PBEsol gives a neutral Mg vacancy (site 3 of 3) in SnMg4Si3N8 in No. 81 (32-atom cell) a mean outward shift of the defect site's first shell of neighbours of 0.125 Å and a largest shift of a host atom of 0.125 Å.
PBEsol predicts that a sheet of Ta2PdTe3Se3 has a calculated band gap of 0.00 eV.